Computed values

| compound | symmetry | method | atomic volume [Å³/atom] |
|---|---|---|---|
| monoclinic HgAu2SnTeS3 | Cm | r²SCAN+rVV10 | 26.0 |